Simulation summary

Ti2Rh3Ir3 (Pmmm) | r²SCAN | density of states at the Fermi level with spin-orbit coupling: 0.70 per eV per atom | atomization energy per atom with SOC: 6.26 eV/atom